DFT results

Crystal & Case & Theory & Remark & Result \\
\hline
amorphous Si3N4 with 4.3 NH2 and 4.3 NH per nm² & reaction Mo(CO)6 → Mo(CO)5* + CO at a full inhibitor layer of butanal (bound by butanal → C4H8O*; 0.9 per nm²), 1.16 nm² cell, gas at 10 Pa & transition-state theory on optB88-vdW//r2SCAN+rVV10 & not checked against measurements; its edge-sharing tetrahedra may be unusually reactive; one patch of a glass that a learned potential made; the slab has a lower form; with estimated vibrations & base-10 logarithm of the per-site net rate in s⁻¹ at 150 °C, assuming no competing reactions -5.3; base-10 logarithm of the per-site net rate in s⁻¹ at 250 °C, assuming no competing reactions -4.3; base-10 logarithm of the per-site net rate in s⁻¹ at 350 °C, assuming no competing reactions -3.7 \\
clean ruthenium (0001) surface & reaction HfCl4 → HfCl3* + Cl* at a full inhibitor layer of CF3COOH (bound by CF3COOH → C2O2F3* + ½ H2; 6.3 per nm²), less one molecule per cell,, 1.57 nm² cell, gas at 10 Pa & transition-state theory on optB88-vdW//r2SCAN+rVV10 & not checked against measurements; from a constrained structure, not a true saddle; includes a rearrangement of the surface; the inhibitors move aside, over an unknown barrier; the top may be a constrained point on the way into the layer; with estimated vibrations & base-10 logarithm of the per-site net rate in s⁻¹ at 150 °C, assuming no competing reactions -7.7; base-10 logarithm of the per-site net rate in s⁻¹ at 250 °C, assuming no competing reactions -6.2; base-10 logarithm of the per-site net rate in s⁻¹ at 350 °C, assuming no competing reactions -6.1 \\
clean tungsten (110) surface & reaction Hf(OtBu)4 → Hf(OtBu)3* + OtBu* (Hf(OtBu)4 = tetrakis(tert-butoxo)hafnium) at a full inhibitor layer of 3-hexyne (bound by hexyne → C6H9* + ½ H2; 3.4 per nm²), 1.48 nm² cell, gas at 10 Pa & transition-state theory on r2SCAN+rVV10 & not checked against measurements; a surface atom is drawn up, over an unknown barrier; from a constrained structure, not a true saddle; the final products' energy is unknown; with estimated vibrations & base-10 logarithm of the per-site net rate in s⁻¹ at 150 °C, assuming no competing reactions -63.1; base-10 logarithm of the per-site net rate in s⁻¹ at 250 °C, assuming no competing reactions -52.4; base-10 logarithm of the per-site net rate in s⁻¹ at 350 °C, assuming no competing reactions -45.2 \\
a-SiO$_2$ (4.1 OH/nm²) & reaction Ru(tmm)(CO)3 → Ru(tmm)(CO)2* + CO (Ru(tmm)(CO)3 = tricarbonyl(trimethylenemethane)ruthenium) at a full inhibitor layer of trimethoxy(phenyl)silane (bound by SiPh(OMe)3 + H* → SiC8H11O2* + CH4O; 2.1 per nm²), less one molecule per cell,, 1.45 nm² cell, gas at 10 Pa & transition-state theory on optB88-vdW//r2SCAN+rVV10 & not checked against measurements; an unconfirmed saddle; one patch of a glass that a learned potential made; the reference layer relaxed to a lower form; the slab has a lower form; with estimated vibrations & base-10 logarithm of the per-site net rate in s⁻¹ at 150 °C, assuming no competing reactions -10.7; base-10 logarithm of the per-site net rate in s⁻¹ at 250 °C, assuming no competing reactions -9.0; base-10 logarithm of the per-site net rate in s⁻¹ at 350 °C, assuming no competing reactions -7.8 \\
clean TiN(100) & reaction TiCl4 → TiCl3* + Cl* at a full inhibitor layer of acetylacetone (enol) (bound by Hacac → C5H7O2* + ½ H2; 3.4 per nm²), 1.78 nm² cell, gas at 10 Pa & transition-state theory on optB88-vdW//r2SCAN+rVV10 & not checked against measurements; the adsorbed precursor is ionized, so this holds only at about one per cell; the product can fall back, so it assumes a further step that takes 1 s; with estimated vibrations & base-10 logarithm of the per-site net rate in s⁻¹ at 150 °C, assuming no competing reactions -12.3; base-10 logarithm of the per-site net rate in s⁻¹ at 250 °C, assuming no competing reactions -12.5; base-10 logarithm of the per-site net rate in s⁻¹ at 350 °C, assuming no competing reactions -12.6 \\
a-HfO$_2$ (6.7 OH/nm²) & reaction O-H* + SiMe2(NMe2)2 → O-SiMe2(NMe2)* + HNMe2 (SiMe2(NMe2)2 = bis(dimethylamino)dimethylsilane), 1.19 nm² cell, gas at 10 Pa & transition-state theory on rev-vdW-DF2//r2SCAN+rVV10 & this method missed its lab check on sticking probabilities; one patch of a glass that a learned potential made; other bonds change too & base-10 logarithm of the per-site net rate in s⁻¹ at 150 °C, assuming no competing reactions -1.2; base-10 logarithm of the per-site net rate in s⁻¹ at 250 °C, assuming no competing reactions -1.9; base-10 logarithm of the per-site net rate in s⁻¹ at 350 °C, assuming no competing reactions -2.3; base-10 logarithm of the per-site net rate in s⁻¹ at 450 °C, assuming no competing reactions -2.7 \\
clean molybdenum (110) surface & reaction [C4H9S]* + Mo(MeCp)(CO)2(NO) → [C4H9S]Mo(MeCp)(CO)(NO)* + CO (Mo(MeCp)(CO)2(NO) = dicarbonyl(methylcyclopentadienyl)(nitrosyl)molybdenum) at a full inhibitor layer of butanethiol (bound by BuSH → C4H9S* + ½ H2; 5.9 per nm²), 1.54 nm² cell, gas at 10 Pa & transition-state theory on rev-vdW-DF2//r2SCAN+rVV10 & not checked against measurements; from a constrained structure, not a true saddle; the final products' energy is unknown; with estimated vibrations & base-10 logarithm of the per-site net rate in s⁻¹ at 150 °C, assuming no competing reactions -66.0; base-10 logarithm of the per-site net rate in s⁻¹ at 250 °C, assuming no competing reactions -54.2; base-10 logarithm of the per-site net rate in s⁻¹ at 350 °C, assuming no competing reactions -46.2 \\
a-Al$_2$O$_3$ (7.2 OH/nm²) & reaction iPrOH → OiPr* + H* (by O-H scission; iPrOH = isopropanol), 1.11 nm² cell, gas at 10 Pa & transition-state theory on r2SCAN+rVV10 & this method missed its lab check on sticking probabilities; one patch of a glass that a learned potential made; the product can fall back, so it assumes a further step that takes 1 s; the product is barely a minimum; the slab has a lower form; with estimated vibrations & base-10 logarithm of the per-site net rate in s⁻¹ at 150 °C, assuming no competing reactions -6.8; base-10 logarithm of the per-site net rate in s⁻¹ at 250 °C, assuming no competing reactions -7.6; base-10 logarithm of the per-site net rate in s⁻¹ at 350 °C, assuming no competing reactions -8.6; base-10 logarithm of the per-site net rate in s⁻¹ at 450 °C, assuming no competing reactions -9.3 \\
a-Ta$_2$O$_5$ (4.7 OH/nm²) & reaction O-H* + Hf(MeCp)2Me2 → O-Hf(MeCp)Me2* + MeCpH (Hf(MeCp)2Me2 = dimethylbis(methylcyclopentadienyl)hafnium), 1.27 nm² cell, gas at 10 Pa & transition-state theory on HSE06-D3(BJ)//r2SCAN+rVV10 & r2SCAN+rVV10 missed its lab check on sticking probabilities; one patch of a glass that a learned potential made; the slab has a lower form; with estimated vibrations & base-10 logarithm of the per-site net rate in s⁻¹ at 150 °C, assuming no competing reactions -4.3; base-10 logarithm of the per-site net rate in s⁻¹ at 250 °C, assuming no competing reactions -1.3; base-10 logarithm of the per-site net rate in s⁻¹ at 350 °C, assuming no competing reactions -0.8; base-10 logarithm of the per-site net rate in s⁻¹ at 450 °C, assuming no competing reactions -0.9 \\
clean copper (111) surface & reaction HfCp(NMe2)3 → Hf(C5H5)(NMe2)2* + NMe2* (HfCp(NMe2)3 = (cyclopentadienyl)tris(dimethylamido)hafnium) at a full inhibitor layer of butanethiol (bound by BuSH → C4H9S* + ½ H2; 6.1 per nm²), 1.48 nm² cell, gas at 10 Pa & transition-state theory on optB88-vdW//r2SCAN+rVV10 & not checked against measurements; a surface atom is drawn up, over an unknown barrier; from a constrained structure, not a true saddle; includes a rearrangement of the surface; the final products' energy is unknown; the inhibitors move aside, over an unknown barrier; with estimated vibrations & base-10 logarithm of the per-site net rate in s⁻¹ at 150 °C, assuming no competing reactions -26.4; base-10 logarithm of the per-site net rate in s⁻¹ at 250 °C, assuming no competing reactions -22.4; base-10 logarithm of the per-site net rate in s⁻¹ at 350 °C, assuming no competing reactions -19.7 \\